Simulation summary

PdNiCuGa [No. 119] by MACE-MPA-0 (machine-learned potential) → lowest zone-center optical phonon frequency (negative if imaginary) 118.0 1/cm
ScY$_{2}$AlN$_{4}$ [No. 82] by DFT (r2SCAN) → cell volume per atom 15.0 A^3/atom
TiPt$_{2}$Ge$_{3}$ [No. 6] by PET-OMat-S (machine-learned potential) → bulk modulus 101 GPa
Pb3ZnS3Te [R3m] by hybrid DFT (HSE06) → calculated energy gap 1.27 eV
In$_{3}$GaP$_{3}$Sb [No. 160], +1.5% uniaxial deformation along [1$\bar{1}$00] by DFT (PBEsol) → cell volume per atom 26.3 A^3/atom
K$_{3}$ScCl$_{6}$ [No. 148], +1.6% uniaxial deformation along [0001] by mTASK → calculated energy gap 5.88 eV
Sr2IrRuFe2Ge4 [C222] by DFT (PBEsol) (remark: without LO-TO splitting) → highest Γ-point phonon frequency 288 1/cm
AlBN$_{2}$ [No. 8], at a pressure of 3 GPa by optB88-vdW → calculated energy gap 3.04 eV